[r2SCAN meta-GGA] TaC (Fm-3m), added Sn atom, having taken the site of one C, which it pushed off: QTAIM atomic charge q(Sn) = -0.27 e, μ(Sn) = 0 μ_B, defect relaxation volume = 29.4 Å^3, closest Sn-C contact = 2.07 angstrom, closest Sn-Ta contact = 2.54 angstrom
[r2SCAN meta-GGA] zinc-blende GaAs, Sn(Ga)–Si(As) center, charge 0, atom: Sn with 1 Si at 2.53 Å and 3 As at 2.61 Å, part of the defect: ground-state partial charge on tin from Bader analysis = 0.61 e
[r2SCAN meta-GGA] added Sn atom in a-TaB2, geometry-optimized from the largest cavities, site average (remark: a learned potential made the glass): Bader partial charge of tin at the transition state of the lowest-activation-energy hop = 0.25 e, VB(Sn) at the TS of the lowest-Ea hop = 16.9 Å^3, magnetic moment of Sn at the easiest hop's saddle = 0 μ_B, nearest-neighbour distance of Sn at the saddle point of the lowest-barrier hop = 2.17 angstrom
[r²SCAN on r²SCAN+rVV10 geometries] pristine (001) facet of C54-type TiSi2, Sn atom (in Cl2Sn; bonded to 2 Cl, and to 2 Si and 2 Ti of the surface) of reacted SnCl4 (split into Cl2Sn (on Si and Ti) and 2 × Cl (on Ti)), adsorbate coverage of 0.64 per nm² (remark: the thin slab distorts; the surface is metastable, as it has a lower form; other products may be lower): Bader effective charge of tin in the ground state = 0.69 e, Sn Bader charge (core-hole state, incl. hole charge) = 0.53 e, Bader electrons gained by the adsorbate upon core-hole creation (overestimates the charge transfer) = 1.14
[r2SCAN meta-GGA] added Sn atom in a-La2O3, in the +1 charge state, mean over the most stable site of each cell (remark: a learned potential made the glass; charge or spin leaves the guest in some cells): Bader effective charge of Sn, positive for electron loss = 0.79 e, total spin moment of the cell = 1 μ_B
[r2SCAN meta-GGA] zinc-blende CdTe, Sn(Cd) defect, charge +2, atom: Sn with 4 Te at 2.81 Å, part of the defect: ground-state partial charge on tin from Bader analysis = 0.82 e
[r2SCAN meta-GGA] extra Sn atom in H-free amorphous silicon oxycarbide with 9% C, in the +2 charge state, mean over the most stable site of each cell (remark: the glass is a bond-switching model): Bader effective charge of Sn, positive for electron loss = 1.47 e, total spin moment of the cell = 0.0 μ_B
[r2SCAN meta-GGA] VN (P-6m2, no. 187), Sn(N) defect: QTAIM atomic charge q(Sn) = -0.16 e, μ(Sn) = 0 μ_B, defect relaxation volume = 20.2 Å^3, closest Sn-V contact = 2.30 angstrom, closest Sn-N contact = 2.69 angstrom
[r²SCAN+rVV10] single Sn atom on unsupported 1H-phase WS2 monolayer with a pore left by removing one W and its full shell of six S, at its adsorption site: Bader effective charge of Sn, positive for electron loss = -0.16 e, Hirshfeld spin population of Sn, N↑ − N↓ = 0.02 μ_B, total spin moment of the cell = 2 μ_B, shortest Sn–W distance d_min = 3.00 angstrom